Calculated properties

ordered Hf$_{1.5}$Zr$_{0.5}$C (space group #166) by r2SCAN => formation energy -0.8 eV per atom
Ir$_{2}$La$_{3}$ (space group #148) by r2SCAN => formation energy -0.7 eV per atom
FeZn (space group P4/mmm) by r2SCAN => formation energy 0.0 eV per atom
La$_{2}$NZr (space group #71) by r2SCAN+rVV10 => formation energy -0.8 eV per atom
Lu$_{2}$MnS$_{4}$ (space group #227) by r2SCAN => formation energy -2.0 eV per atom
Ba$_{5}$Co$_{4}$MnO$_{14}$ (space group #4) by r2SCAN+U => formation energy -2.1 eV per atom
MgRh$_{2}$Y$_{2}$ (space group #127) by r2SCAN => formation energy -0.7 eV per atom
HoCu11Si (space group C2/m) by r2SCAN => formation energy -0.1 eV per atom
KCu7In8S16 (space group I-4) by r2SCANh => formation energy -0.7 eV per atom
Ca$_{2}$Se$_{4}$Sn (space group #62) by r2SCAN => formation energy -1.5 eV per atom
Al$_{2}$Se$_{6}$Zn$_{3}$ (space group #146) by HSE06 => formation energy -0.9 eV per atom
Ba$_{2}$Ga$_{5}$Zn$_{3}$ (space group #115) by r2SCAN+rVV10 => formation energy -0.4 eV per atom
B$_{6}$Ni$_{21}$Ti$_{2}$ (space group #225) by r2SCAN => formation energy -0.4 eV per atom
lithium lead iodide (space group #11) by r2SCAN+rVV10 => formation energy -1.0 eV per atom
NSb$_{3}$Zr$_{5}$ (space group #193) by r2SCAN => formation energy -1.0 eV per atom
CoFe$_{7}$ (space group #229) by r2SCAN => formation energy -0.1 eV per atom
CuIn2AsS2 (space group I-4m2) by r2SCAN+rVV10 => formation energy -0.5 eV per atom
Co$_{2}$Sc$_{5}$ (space group #15) by r2SCAN => formation energy -0.1 eV per atom
Nb$_{2}$ReTa$_{3}$ (space group #65) by r2SCAN+rVV10 => formation energy -0.2 eV per atom
InLa$_{2}$O$_{2}$ (space group #139) by PBEsol => formation energy -2.4 eV per atom
Ag$_{2}$SiTe$_{4}$Zn (space group #82) by r2SCAN => formation energy -0.2 eV per atom
Al$_{2}$CrLi$_{3}$O$_{6}$ (space group #12) by r2SCAN => formation energy -2.8 eV per atom
O$_{4}$PdSb (space group #109) by r2SCAN => formation energy -1.1 eV per atom
Bi$_{3}$Sr (space group #221) by r2SCAN => formation energy -0.5 eV per atom
IrThY$_{2}$ (space group #62) by r2SCAN => formation energy -0.6 eV per atom
Ag$_{7}$Ga$_{8}$LiMg$_{16}$Te$_{32}$ (space group #121) by HSEsol => formation energy -0.7 eV per atom
Dy$_{3}$Sc$_{2}$Se$_{7}$ (space group #12) by r2SCAN => formation energy -2.1 eV per atom
GaGeY$_{2}$ (space group #11) by r2SCAN => formation energy -0.9 eV per atom
AsPt$_{3}$Tl (space group #99) by r2SCAN+rVV10 => formation energy -0.3 eV per atom
FeIrMg (space group #74) by r2SCAN => formation energy -0.2 eV per atom
CaPb$_{3}$Te$_{4}$ (space group #166) by r2SCAN => formation energy -0.8 eV per atom
AlY$_{3}$Zn$_{2}$ (space group #164) by r2SCAN+rVV10 => formation energy -0.4 eV per atom